HSE predicts that TlSbF6 in C2/m, #12 has a calculated smallest direct gap of 5.633 eV.
HSE gives CaSiN2 in Cmce, #64 a calculated smallest direct gap of 3.414 eV. Experimentally, CaSiN2 (orthorhombic, Pbca) has an optical gap of 4.16 eV (powder, diffuse reflection spectrum).
HSE predicts that CsInO2 in R-3m, #166 (fixed RbInO2 cell) has a calculated smallest direct gap of 4.015 eV.
HSE predicts that MgGa2PbN4 in Pmm2, #25 (fixed MgGa2SnN4 cell) has a calculated smallest direct gap of 1.216 eV.